At the GW (G0W0 from PBEsol) level, tetragonal perovskite PbTiO3 (uniaxial strain ∥ [100]: +3%, transverse dimensions constant) shows a calculated E_gap of 3.9 eV.

At the DFT-r2SCAN level, rhombohedral Hf2ZrCN [R3m] (-1.5% biaxial strain in (0001), no Poisson relaxation) shows a calculated E_gap of 0.0 eV.

At the AM05 level, orthorhombic Pb2BiNbO6 [Amm2] shows a calculated E_gap of 1.8 eV.

At the HSE06@PBE level, beta-tridymite SiO2 [P63/mmc] ((10-10) in-plane biaxial strain of +1.6%) shows a calculated E_gap of 7.1 eV. In the lab, unstrained SiO2 (phase not stated) shows a band gap of 9.0 eV (300 K).

At the WC level, orthorhombic Ta2VTiSi4 [Pmm2] (shear strain of +2.25% between the [010] and [001] directions) shows a calculated E_gap of 0.0 eV.

According to DFT-PBEsol, tetragonal Ba3HfZrO7 [I4mm] (in the unit cell of Sr3HfZrO7) has a calculated E_gap of 3.1 eV.

According to HSE06@PBE, tetragonal K2HgO2 [I4/mmm] ((110) in-plane biaxial strain of -1%) has a calculated E_gap of 3.5 eV.

According to DFT-HSE06, TaVO5 [Pmm2] (on the lattice of TaNbO5) has a calculated E_gap of 2.0 eV.

At the HSE03 level, rhombohedral ordered InP0.5As0.5 [R3m] shows a calculated E_gap of 0.4 eV.

According to HSE06@PBE, ZrSiO4 [R-3m] has a calculated E_gap of 5.5 eV. Experiment gives ZrSiO4 (body-centred tetragonal, I41/amd) a band gap of 6.5 eV (approximate experimental value).

According to DFT-HSE06, TiO2 [P3221] (-1.6% uniaxial strain along [1-100]) has a calculated E_gap of 5.0 eV. As measured, unstrained TiO2 (phase not stated) has a band gap of 3.03 eV (0 K).

At the DFT-r2SCAN level, triclinic ordered Na0.5Li0.5YS2 [P-1] (C2/m-type ordering) shows a calculated E_gap of 2.6 eV.